RbK₂I₃ (P3̄m1, #164) by hybrid DFT (HSE06) → computed energy band gap 4.84 eV
InGaAl₃N₅ (Cm, #8), O_N (next to 2 Al, 1 Ga and 1 In), 1-in-15 replacement by optPBE-vdW (remark: doubtful: it includes the strain energy of another functional's geometry) → substitution energy E_sub -1.39 eV